Simulation summary

wet-chemical oxidation of the Ge–Ge bond in the germanium model Ge(GeH3)2(OH)-GeH3 with aqueous H2O2 as the oxidant, 3 further explicit waters, etchant at 1 mol/L, one-step oxidation by LC-ωPBE-D3(BJ)/SMD//B3LYP-D4 (remark: this method missed its lab check; ωB97M-V's barriers for Ge and SiGe are far above those from measured etch rates) → per-bond log10 TST rate (rate in s⁻¹) for 1 M etchant at T = 25 °C -17.8
aqueous cleavage of the Si-O bond of Si(OH)3-OPO(OH)2 (a cluster model of phosphosilicate glass) by HF2⁻ with NH4⁺, 3 further explicit waters, etchant at 1 mol/L, its parts already together, associative path by ωB97M-V/C-PCM//B3LYP-D4 (remark: this method missed its lab check; the change with temperature is unreliable) → log10 of the reaction rate per bond in 1/s from the Eyring equation at 80 °C with the preassociated etchant complex at 1 M 7.5
the aqueous cleavage of the In-N bond of InF2(H2O)-NHIn(OH)2(H2O) (a cluster model of InN) by F⁻, 3 further explicit waters, etchant at 1 mol/L, a path on which the metal first binds the new group by LC-ωPBE-D3(BJ)/SMD//B3LYP-D4 (remark: this method missed its lab check; the change with temperature is unreliable; the metal has fewer neighbors than in many solids, so may react far more easily than its film; the metal may hold too few waters; ωB97M-V's barriers on metals are below measured ones; forms with a further bridge, which can be much lower, were left out) → per-bond log10 TST rate (rate in s⁻¹) for 1 M etchant at T = 80 °C 1.0
aqueous cleavage of the Si-Ge bond of SiH2-Ge on an edge of a ten-atom cage cut from silicon and capped with H, as on a (100) face, with Si elsewhere (a cluster model of SiGe) by OH⁻, 3 further explicit waters, etchant at 1 mol/L, direct path with no adduct by r²SCAN-D4/SMD//B3LYP-D4 (remark: this method missed its lab check; the change with temperature is unreliable; ωB97M-V's barriers for Ge and SiGe are far above those from measured etch rates) → per-bond log10 TST rate (rate in s⁻¹) for 1 M etchant at T = 80 °C 4.2
the aqueous cleavage of the In-N bond of In(OH)2(H2O)-NH2 (a cluster model of InN) by H3PO4, 3 further explicit waters, etchant at 1 mol/L, a path on which the metal first binds the new group by r²SCAN-D4/SMD//B3LYP-D4 (remark: this method missed its lab check; the change with temperature is unreliable; the metal has fewer neighbors than in many solids, so may react far more easily than its film; the metal may hold too few waters; ωB97M-V's barriers on metals are below measured ones) → per-bond log10 TST rate (rate in s⁻¹) for 1 M etchant at T = 80 °C 4.8, per-bond log10 TST rate (rate in s⁻¹) for 1 M etchant at T = 160 °C 6.5
F⁻-mediated scission of the Si-Si σ bond in SiF3-SiF3 in water (cluster model of silicon), 3 further explicit waters, etchant at 1 mol/L, associative path by ωB97M-V/C-PCM//B3LYP-D4 (remark: this method missed its lab check; the change with temperature is unreliable) → per-bond log10 TST rate (rate in s⁻¹) for 1 M etchant at T = 80 °C 5.9
aqueous cleavage of the Ge-Ge bond of Ge(OGeH3)(GeH3)2-GeH3 (a cluster model of germanium under its native oxide) by F⁻, 3 further explicit waters, etchant at 1 mol/L, direct path with no adduct by r²SCAN-D4/SMD//B3LYP-D4 (remark: this method missed its lab check; the change with temperature is unreliable; ωB97M-V's barriers for Ge and SiGe are far above those from measured etch rates) → per-bond log10 TST rate (rate in s⁻¹) for 1 M etchant at T = 80 °C -6.9
aqueous oxidation of the Si-Si bond of Si(SiH3)2F-SiH3 (a silicon cluster model) by peracetic acid with HF, 3 further explicit waters, etchant at 1 mol/L, its parts already together, multistep oxidation by LC-ωPBE-D3(BJ)/SMD//B3LYP-D4 (remark: this method missed its lab check; the change with temperature is unreliable) → log10 of the reaction rate per bond in 1/s from the Eyring equation at 80 °C with the preassociated etchant complex at 1 M -3.5
aqueous cleavage of the Si-O bond of SiH(SiH3)2-OH (a cluster model of silicon) by F⁻, 3 further explicit waters, etchant at 1 mol/L, associative path by LC-ωPBE-D3(BJ)/SMD//B3LYP-D4 (remark: this method missed its lab check; rough, as its top isn't a saddle) → per-bond log10 TST rate (rate in s⁻¹) for 1 M etchant at T = 25 °C -3.8
the aqueous cleavage of the Ti-N bond of TiF3-NH2 (a cluster model of the oxidised surface of a nitride of Ti) by OH⁻, 3 further explicit waters, etchant at 1 mol/L, hydrolysis by DLPNO-CCSD(T)/CBS//B3LYP-D4 plus ωB97M-V/SMD solvation (remark: this method missed its lab check; the change with temperature is unreliable; the metal has fewer neighbors than in many solids, so may react far more easily than its film; the metal may hold too few waters; ωB97M-V's barriers on metals are below measured ones) → per-bond log10 TST rate (rate in s⁻¹) for 1 M etchant at T = 80 °C 7.7
the aqueous cleavage of the Si-Si bond of Si(SiH3)(OH)2-SiH3 (a cluster model of silicon) by HF, no further explicit waters, etchant at 1 mol/L, direct path with no adduct by PBE0-D3(BJ)/SMD//B3LYP-D4 (remark: this method missed its lab check; the change with temperature is unreliable) → per-bond log10 TST rate (rate in s⁻¹) for 1 M etchant at T = 80 °C -10.4
the aqueous cleavage of the Si-O bond of Si(OH)2F-OSi(OH)3 (a cluster model of SiO2) by HF2⁻, 6 further explicit waters, etchant at 1 mol/L, associative path by r²SCAN-D4/SMD//B3LYP-D4 (remark: this method missed its lab check; the change with temperature is unreliable) → per-bond log10 TST rate (rate in s⁻¹) for 1 M etchant at T = 80 °C 6.5
the aqueous cleavage of the In-O bond of InCl2(H2O)-OIn(OH)2(H2O) (a cluster model of In2O3) by H3PO4, 3 further explicit waters, etchant at 1 mol/L, a path on which the metal first binds the new group by PBE0-D3(BJ)/SMD//B3LYP-D4 (remark: this method missed its lab check; the change with temperature is unreliable; the metal has fewer neighbors than in many solids, so may react far more easily than its film; the metal may hold too few waters; ωB97M-V's barriers on metals are below measured ones; forms with a further bridge, which can be much lower, were left out) → per-bond log10 TST rate (rate in s⁻¹) for 1 M etchant at T = 80 °C 9.2, per-bond log10 TST rate (rate in s⁻¹) for 1 M etchant at T = 160 °C 9.8
acid-promoted Si-O bond cleavage of Si(CF3)(OH)2-OSiH3 by H3O⁺ in aqueous solution, a cluster model for low-k dielectrics and silane monolayers, 3 further explicit waters, etchant at 1 mol/L, associative path by LC-ωPBE-D3(BJ)/SMD//B3LYP-D4 (remark: this method missed its lab check; the change with temperature is unreliable; probably too high, as the hydronium must stay beside the bond) → per-bond log10 TST rate (rate in s⁻¹) for 1 M etchant at T = 80 °C -1.7, per-bond log10 TST rate (rate in s⁻¹) for 1 M etchant at T = 160 °C -0.9
aqueous cleavage of the Si-C bond of Si(OH)F2-CH2SiH3 (a cluster model of SiC or SiCO) by water (helped by ethylenediamine), 3 further explicit waters, etchant at 1 mol/L, associative path by r²SCAN-D4/SMD//B3LYP-D4 (remark: this method missed its lab check; the change with temperature is unreliable) → per-bond log10 TST rate (rate in s⁻¹) for 1 M etchant at T = 80 °C -5.1
aqueous H2O2/F⁻ oxidation of the Si-Ge bond in a SiH(GeH3)(OH)-GeH3 cluster representing SiGe, 3 further explicit waters, etchant at 1 mol/L, its parts already together, multistep oxidation by r²SCAN-D4/SMD//B3LYP-D4 (remark: this method missed its lab check; the change with temperature is unreliable; ωB97M-V's barriers for Ge and SiGe are far above those from measured etch rates) → log10 of the reaction rate per bond in 1/s from the Eyring equation at 80 °C with the preassociated etchant complex at 1 M 3.7
aqueous Ge(SiH3)(OH)2-SiH3 + HF reaction (Ge–Si cleavage, SiGe cluster model), 6 further explicit waters, etchant at 1 mol/L, associative path by r²SCAN-D4/SMD//B3LYP-D4 (remark: this method missed its lab check; the change with temperature is unreliable; ωB97M-V's barriers for Ge and SiGe are far above those from measured etch rates) → per-bond log10 TST rate (rate in s⁻¹) for 1 M etchant at T = 80 °C -9.1
the aqueous cleavage of the Si-N bond of SiF3-N(SiH3)2 (a cluster model of silicon nitride) by H3PO4, 2 further explicit waters, etchant at 1 mol/L, associative path by ωB97M-V/C-PCM//B3LYP-D4 (remark: this method missed its lab check; the change with temperature is unreliable; ωB97M-V's Si-N barriers are far below those from measured etch rates) → per-bond log10 TST rate (rate in s⁻¹) for 1 M etchant at T = 80 °C 5.8, per-bond log10 TST rate (rate in s⁻¹) for 1 M etchant at T = 160 °C 5.1
aqueous Si-O scission with HF2⁻ as the etching species (Si(OSiH3)F2-OSiH3 cluster for SiO2), 4 further explicit waters, etchant at 1 mol/L, associative path by PBE0-D3(BJ)/SMD//B3LYP-D4 (remark: this method missed its lab check; the change with temperature is unreliable; rough, as its top isn't a saddle) → per-bond log10 TST rate (rate in s⁻¹) for 1 M etchant at T = 80 °C 6.3
HF2⁻-induced splitting of the Si–N bond of the water-solvated silicon nitride cluster Si(NH2)2(OH)-NHSiH3, 1 further explicit water, etchant at 1 mol/L, associative path by PBE0-D3(BJ)/SMD//B3LYP-D4 (remark: this method missed its lab check; the change with temperature is unreliable; probably overstates the barrier, as another protonated group would leave first; with so few waters the barrier may be far off; ωB97M-V's Si-N barriers are far below those from measured etch rates) → per-bond log10 TST rate (rate in s⁻¹) for 1 M etchant at T = 80 °C 3.0
the aqueous cleavage of the Si-O bond of SiF3-OSiH3 (a cluster model of SiO2) by acid hydrolysis with H3O⁺, 1 further explicit water, etchant at 1 mol/L, associative path by PBE0-D3(BJ)/SMD//B3LYP-D4 (remark: this method missed its lab check; the change with temperature is unreliable; with so few waters the barrier may be far off) → per-bond log10 TST rate (rate in s⁻¹) for 1 M etchant at T = 80 °C -4.8, per-bond log10 TST rate (rate in s⁻¹) for 1 M etchant at T = 160 °C -3.2
reaction of aqueous OH⁻ and N(CH3)4⁺ with Si(OSiH3)2(SiH3)-H that breaks its Si-H bond (a cluster representing the native oxide on silicon), 3 further explicit waters, etchant at 1 mol/L, its parts already together, associative path by PBE0-D3(BJ)/SMD//B3LYP-D4 (remark: this method missed its lab check; the change with temperature is unreliable) → log10 of the reaction rate per bond in 1/s from the Eyring equation at 80 °C with the preassociated etchant complex at 1 M 6.1
aqueous SiF3-N(CH3)2 + H3PO4 reaction (Si–N cleavage, SiCN cluster model), 3 further explicit waters, etchant at 1 mol/L, associative path by r²SCAN-D4/SMD//B3LYP-D4 (remark: this method missed its lab check; the change with temperature is unreliable; another path, with a much lower barrier, may be taken instead; rough, as its top isn't a saddle; ωB97M-V's Si-N barriers are far below those from measured etch rates) → per-bond log10 TST rate (rate in s⁻¹) for 1 M etchant at T = 80 °C 3.3, per-bond log10 TST rate (rate in s⁻¹) for 1 M etchant at T = 160 °C 5.4
Si–O scission in Si(OH)3–OAl(OH)3⁻ by OH⁻ in aqueous solution (cluster model for Al-bearing silicate), 3 further explicit waters, etchant at 1 mol/L, associative path by LC-ωPBE-D3(BJ)/SMD//B3LYP-D4 (remark: this method missed its lab check; the change with temperature is unreliable; continuum solvation is poor at so high a charge; the metal has fewer neighbors than in many solids, so may react far more easily than its film; the metal may hold too few waters; forms with a further bridge, which can be much lower, were left out) → per-bond log10 TST rate (rate in s⁻¹) for 1 M etchant at T = 80 °C 0.1
Si(SiH3)2(OH)-H + H2O2 + HCl reaction in water oxidizing the Si-H bond (silicon cluster model), 3 further explicit waters, etchant at 1 mol/L, its parts already together, multistep oxidation by PBE0-D3(BJ)/SMD//B3LYP-D4 (remark: this method missed its lab check; the change with temperature is unreliable) → log10 of the reaction rate per bond in 1/s from the Eyring equation at 80 °C with the preassociated etchant complex at 1 M -2.7
aqueous Si(OH)2F-GeH3 + HF reaction (Si–Ge cleavage, SiGe cluster model), 3 further explicit waters, etchant at 1 mol/L, associative path by r²SCAN-D4/SMD//B3LYP-D4 (remark: this method missed its lab check; the change with temperature is unreliable; ωB97M-V's barriers for Ge and SiGe are far above those from measured etch rates) → per-bond log10 TST rate (rate in s⁻¹) for 1 M etchant at T = 80 °C 3.3
Ge–O bond-breaking reaction in acid hydrolysis of SiGe oxide with H3O⁺(aq), modeled by the GeF3-OSiH3 cluster, 3 further explicit waters, etchant at 1 mol/L, associative path by PBE0-D3(BJ)/SMD//B3LYP-D4 (remark: this method missed its lab check; the change with temperature is unreliable) → per-bond log10 TST rate (rate in s⁻¹) for 1 M etchant at T = 80 °C 3.8, per-bond log10 TST rate (rate in s⁻¹) for 1 M etchant at T = 160 °C 3.4
aqueous Ta-O scission with HF2⁻ as the etching species (TaO(OH)2-OTaO(OH)2 cluster for Ta2O5), 2 further explicit waters, etchant at 1 mol/L, a path on which the metal first binds the new group by r²SCAN-D4/SMD//B3LYP-D4 (remark: this method missed its lab check; the change with temperature is unreliable; the metal has fewer neighbors than in many solids, so may react far more easily than its film; the metal may hold too few waters; ωB97M-V's barriers on metals are below measured ones; forms with a further bridge, which can be much lower, were left out) → per-bond log10 TST rate (rate in s⁻¹) for 1 M etchant at T = 80 °C 2.9
aqueous cleavage of the Si-O bond of the silicon oxynitride cluster model Si(NH2)2(OH)-OSiH3 by HF with HCl, 3 further explicit waters, etchant at 1 mol/L, its parts already together, associative path by LC-ωPBE-D3(BJ)/SMD//B3LYP-D4 (remark: this method missed its lab check; the change with temperature is unreliable; probably overstates the barrier, as another protonated group would leave first; another path, with a much lower barrier, may be taken instead) → log10 of the reaction rate per bond in 1/s from the Eyring equation at 80 °C with the preassociated etchant complex at 1 M 7.9
the aqueous cleavage of the Si-O bond of Si(OH)F2-OH by HF2⁻, 3 further explicit waters, etchant at 1 mol/L, associative path by DLPNO-CCSD(T)/CBS//B3LYP-D4 plus ωB97M-V/SMD solvation (remark: this method missed its lab check; the change with temperature is unreliable) → per-bond log10 TST rate (rate in s⁻¹) for 1 M etchant at T = 80 °C 7.3
Si–N bond rupture upon HF attack on the silicon nitride model compound Si(NH2)2(OH)-NHSiH3 in aqueous media, 4 further explicit waters, etchant at 1 mol/L, associative path by ωB97M-V/C-PCM//B3LYP-D4 (remark: this method missed its lab check; the change with temperature is unreliable; probably overstates the barrier, as another protonated group would leave first; ωB97M-V's Si-N barriers are far below those from measured etch rates) → per-bond log10 TST rate (rate in s⁻¹) for 1 M etchant at T = 80 °C 4.2
aqueous cleavage of the Si-O bond of Si(OH)3-OB(OH)2 (a cluster model of borosilicate glass) by HF with HCl, 3 further explicit waters, etchant at 1 mol/L, its parts already together, associative path by ωB97M-V/C-PCM//B3LYP-D4 (remark: this method missed its lab check; the change with temperature is unreliable) → log10 of the reaction rate per bond in 1/s from the Eyring equation at 80 °C with the preassociated etchant complex at 1 M 2.6